monoclinic HfO2 (P21/c), Sn on Hf's site next to a vacancy of O, charge -1, spin 1/2, on the O site with 3 Hf at a mean 2.08 Å, about C1 symmetry; PBEsol on HSE06 geometries; net spin on all the Hf atoms 0.30 electrons; net spin on all the O atoms 0.36 electrons; net spin on all the Sn atoms 0.35 electrons